r2SCAN+rVV10 predicts that the reaction N-H* + HfCl4 → N-HfCl3* + HCl on β-Si3N4(0001) with 6.0 Si-H and 6.0 NH per nm² (1.50 nm² cell) has an interatomic distance across the newly formed Hf–N bond in the relaxed product of 2.03 Å.